Simulation summary

[DFT-LDA] Hf5Ir4Pd (space group P4/mmm): electronic density of states near the Fermi level (within about 0.2 eV) = 0.770 states/eV per atom
[GGA-PBEsol] Zr3Ti3N (space group P1): electronic density of states near the Fermi level (within about 0.2 eV) = 1.102 states/eV per atom
[GGA-PBEsol] Ni1 Zn4 Zr5 (space group P4/mmm) (remark: doubtful: the average over energy may be far from the value at the Fermi level itself, and can even change the other way): electronic density of states near the Fermi level (within about 0.2 eV) = 0.740 states/eV per atom
[r2SCAN meta-GGA] Sc3Cd2In (space group P4/mmm), +2.4% biaxial strain in the (100) plane: electronic density of states near the Fermi level (within about 0.2 eV) = 0.854 states/eV per atom, strain-induced change in total energy = 4.885 meV/atom, average in-plane stress (tensile positive) = 1.587 GPa